bare Si(100), with buckled dimers (p(2×2)), reaction AlEt3 → AlEt2* + Et* (dissociative adsorption), 1.18 nm² cell / r2SCAN+rVV10 / change in the cell's outward dipole (with the products adsorbed, from the surface before the step) 0.46 e Å